First-principles data

We ran HSE06 on a P_O center in amorphous ZrO (atomic ratio Zr:O = 33.3:66.7) (averaged over sites) (remark: this method failed its lab check; a learned potential made the glass) and found that its effective correlation energy U for charge state 0 is -1.05 eV. When amorphous Co60P20Zr15Si5 is calculated with r2SCAN (remark: a learned potential made the glass; this method failed its lab check), the κ_L(300 K) is 0.70 W/mK. We ran r²SCAN+rVV10 on amorphous zirconium titanium silicon oxide (Zr0.58Ti0.3Si0.12O2) (remark: a learned potential made the glass; this method failed its lab check; its conductivities tend to be low) and found that its Allen–Feldman thermal conductivity κ_AF at room temperature is 1.01 W/mK and its thermal diffusivity D at room temperature is 0.404 mm²/s. When amorphous ZrCu (atomic ratio Zr:Cu = 70:30) is calculated with r2SCAN (remark: a learned potential made the glass; this method failed its lab check), the total thermal conductivity (T = 100 K) is 2.04 W/mK, the total thermal conductivity (T = 150 K) is 2.87 W/mK, the total thermal conductivity (T = 200 K) is 3.67 W/mK, the total thermal conductivity (T = 250 K) is 4.45 W/mK, the total thermal conductivity (T = 400 K) is 6.79 W/mK and the total thermal conductivity (T = 500 K) is 8.37 W/mK. When amorphous silicon lanthanum oxide (La/(Si+La) = 0.11) is calculated with r²SCAN+rVV10 (remark: a learned potential made the glass; this method failed its lab check; its conductivities tend to be low), the thermal conductivity at 100 K from Allen-Feldman theory is 0.430 W/mK, the thermal conductivity at 150 K from Allen-Feldman theory is 0.594 W/mK, the thermal conductivity at 200 K from Allen-Feldman theory is 0.709 W/mK, the thermal conductivity at 250 K from Allen-Feldman theory is 0.793 W/mK, the thermal conductivity at 400 K from Allen-Feldman theory is 0.944 W/mK and the thermal conductivity at 500 K from Allen-Feldman theory is 1.00 W/mK. We ran r²SCAN+rVV10 on amorphous Si50N35H15 at 2.273 g/cm³ (remark: a learned potential made the glass) and found that its specific heat capacity in the harmonic approximation at 100 K is 0.230 J g⁻¹ K⁻¹, its specific heat capacity in the harmonic approximation at 150 K is 0.397 J g⁻¹ K⁻¹, its specific heat capacity in the harmonic approximation at 200 K is 0.543 J g⁻¹ K⁻¹, its specific heat capacity in the harmonic approximation at 250 K is 0.667 J g⁻¹ K⁻¹, its specific heat capacity in the harmonic approximation at room temperature is 0.768 J g⁻¹ K⁻¹ and its specific heat capacity in the harmonic approximation at 400 K is 0.915 J g⁻¹ K⁻¹. We ran r²SCAN+rVV10 on amorphous Ta95Al5 oxide (remark: a learned potential made the glass; this method failed its lab check; its conductivities tend to be low) and found that its thermal conductivity at 600 K from Allen-Feldman theory is 0.803 W/mK. We ran r2SCAN on amorphous aluminum scandium lanthanum oxide (Al0.54Sc0.28La0.18O1.5) (remark: a learned potential made the glass) and found that its zero-frequency dielectric constant is 14.440.